First-principles data

crystal & system & method & remark & log10 of the rate in s⁻¹ per unoccupied site for gas-phase reactant at 1 Torr crossing the barrier at 400 °C & log10 of the rate in s⁻¹ per unoccupied site for gas-phase reactant at 1 Torr crossing the barrier at 600 °C & log10 of the rate in s⁻¹ per unoccupied site for gas-phase reactant at 1 Torr crossing the barrier at 800 °C & log10 of the rate in s⁻¹ per unoccupied site for gas-phase reactant at 1 Torr crossing the barrier at 1000 °C & log10 of the rate constant in s⁻¹ from the adsorbed state at 400 °C & log10 of the rate constant in s⁻¹ from the adsorbed state at 600 °C \\
\hline
otherwise H-saturated Si(001)(2×1) containing rebonded SB steps & reaction SiH3CH3(g) → SiH3* + CH3* (dissociative adsorption) at the two atoms of the upper terrace's last dimer (bare Si and bare Si), 4.73 nm² slab cell & transition-state theory on r²SCAN+rVV10 & this method missed its lab check on barriers; a bare dimer is flat rather than buckled in some state & -5.2 & -3.6 & -2.5 & -1.8 & 3.4 & 5.4 \\